Simulation summary

According to PBEsol, Cu at the bcc Mo Σ13 (510)[001] symmetric tilt boundary (one solute atom per 0.76 nm²) (remark: only its sign in r2SCAN was checked against measurements) has a Rice-Wang change in work of separation per solute atom, solute left in its as-cleaved position (negative if embrittling) of -0.43 eV.